{"compound": "LaCu", "space_group": "Cmcm", "method": "PBEsol", "lowest optical phonon at the zone centre (negative if imaginary) [cm⁻¹]": 80.89, "electron-phonon coupling constant λ": 0.672, "electrons' mean free path at 300 K [nm]": 3.018}
{"compound": "Ba2Sr2InGa3Al4", "space_group": "I4mm", "system": "strained +1.5% in shear between [110] and [001]", "method": "MACE-MPA-0 (machine-learned potential)", "lowest optical phonon at the zone centre (negative if imaginary) [cm⁻¹]": 57.80}
{"compound": "Rb3PTe4", "space_group": "I-43m", "method": "PBEsol", "lowest optical phonon at the zone centre (negative if imaginary) [cm⁻¹]": 26.87}
{"compound": "LaCuIn2Si", "space_group": "Imm2", "method": "r2SCAN", "lowest optical phonon at the zone centre (negative if imaginary) [cm⁻¹]": -46.65}
{"compound": "Hf3SnSe8", "space_group": "P2", "method": "MACE-MPA-0 (machine-learned potential)", "lowest optical phonon at the zone centre (negative if imaginary) [cm⁻¹]": 32.21}
{"compound": "GeSi3", "space_group": "R-3m", "method": "r2SCAN", "lowest optical phonon at the zone centre (negative if imaginary) [cm⁻¹]": 72.54}
{"compound": "La3Ga2", "space_group": "I4/mmm", "method": "PBEsol", "lowest optical phonon at the zone centre (negative if imaginary) [cm⁻¹]": 46.27}
{"compound": "NiCu2", "space_group": "P-3m1", "method": "HSE06", "lowest optical phonon at the zone centre (negative if imaginary) [cm⁻¹]": 101.2}
{"compound": "Cs2Rb2OAt2", "space_group": "I4/mmm", "method": "PBEsol", "lowest optical phonon at the zone centre (negative if imaginary) [cm⁻¹]": 27.32}
{"compound": "SnO", "space_group": "P2_13", "method": "r2SCAN", "lowest optical phonon at the zone centre (negative if imaginary) [cm⁻¹]": 85.63, "mean lattice thermal conductivity at 300 K [W/(m K)]": 6.846, "mean lattice thermal conductivity at 300 K with a single isotope of each element [W/(m K)]": 6.997}
{"compound": "CrGe2", "space_group": "I4/mmm", "method": "SevenNet-0 (machine-learned potential)", "lowest optical phonon at the zone centre (negative if imaginary) [cm⁻¹]": 86.13}
{"compound": "NbMoN", "space_group": "P4/nmm", "system": "(001)-plane biaxial strain: -2%", "method": "r2SCAN", "lowest optical phonon at the zone centre (negative if imaginary) [cm⁻¹]": 146.7}
{"compound": "NbVAu2", "space_group": "P4/mmm", "method": "PBEsol", "lowest optical phonon at the zone centre (negative if imaginary) [cm⁻¹]": 84.49}
{"compound": "Sn4BN3", "space_group": "Pm-3m", "method": "r2SCAN", "lowest optical phonon at the zone centre (negative if imaginary) [cm⁻¹]": -76.69}
{"compound": "LiIrTe2", "space_group": "P-3m1", "method": "BLYP", "lowest optical phonon at the zone centre (negative if imaginary) [cm⁻¹]": 127.7}
{"compound": "Ti4In3", "space_group": "P6/mmm", "method": "r2SCAN", "lowest optical phonon at the zone centre (negative if imaginary) [cm⁻¹]": 61.87}
{"compound": "HfSe2", "space_group": "R-3m", "method": "rVV10", "lowest optical phonon at the zone centre (negative if imaginary) [cm⁻¹]": 83.50}
{"compound": "MgCd3S4", "space_group": "R3m", "system": "-4.5% biaxial (10-10) strain at constant perpendicular cell length", "method": "HISS", "lowest optical phonon at the zone centre (negative if imaginary) [cm⁻¹]": 29.40}
{"compound": "Hg4MgS4Se", "space_group": "R3m", "method": "MACE-MPA-0 (machine-learned potential)", "lowest optical phonon at the zone centre (negative if imaginary) [cm⁻¹]": 19.85}
{"compound": "rock-salt SrO", "space_group": "Fm-3m", "system": "+3.6% shear strain between [001] and [110]", "method": "PBEsol", "lowest optical phonon at the zone centre (negative if imaginary) [cm⁻¹]": 203.7}
{"compound": "MgZnS2", "space_group": "Pna2_1", "method": "PBEsol", "lowest optical phonon at the zone centre (negative if imaginary) [cm⁻¹]": 70.70, "mean electronic relative permittivity": 4.984, "long-wavelength refractive index (mean over directions)": 2.232}
{"compound": "ZnSnS2", "space_group": "C2/m", "method": "PBEsol", "lowest optical phonon at the zone centre (negative if imaginary) [cm⁻¹]": -114.7}
{"compound": "Fe3NiB2", "space_group": "Fmm2", "method": "PBEsol", "lowest optical phonon at the zone centre (negative if imaginary) [cm⁻¹]": 157.5}
{"compound": "Nb3VSe10", "space_group": "Pm", "method": "rVV10", "lowest optical phonon at the zone centre (negative if imaginary) [cm⁻¹]": 31.82}